DFT results

crystal & symmetry & functional & remark & m$_{spin}$(Ho) [μ_B] & measured \\
\hline
hcp Ho & P63/mmc & r2SCAN & 4f moments left out & 0.34 & ordered moment = 9.5 μB (hexagonal, for Ho, neutron diffraction) \\